First-principles data

With r2SCAN meta-GGA, we obtain for a Ga atom (bonded to 5 O; 3.72 Å from the defect) at interstitial H (charge -1; as H on metal; nearest metals Zn at 1.7 Å, In at 1.9 Å, Zn at 2.6 Å, Ga at 2.8 Å and Ga at 3.0 Å) in a-InGaZnO4 (cooling rate 270 K/ps) (remark: such values missed their lab check; a learned potential made the glass; usually not the lowest form at this charge) a ⁷¹Ga quadrupolar coupling constant C_Q of -10.2 MHz and a quadrupolar asymmetry of 0.58.